[GW (G0W0@HSE06)] ordered LiSrAs0.5P0.5 (Pmc2_1): calculated band gap = 2.18 eV
[SCAN] ordered MgGa2Sn0.5Ge0.5N4 (Amm2): mean electron mass = 0.17 electron masses